Calculated properties

[HSE06] Cs2Na3LiSbAs (Pm): theoretical band gap = 0.91 eV
[r2SCAN] W7Cu (C2/m): resistivity at 300 K = 15.4 μΩ cm
[PBEsol] RhPt (P4/nmm): volume = 14.3 Å³/atom
[HISS] Sc2SnSe2S2 (Cm): electron effective mass = 0.39 m_e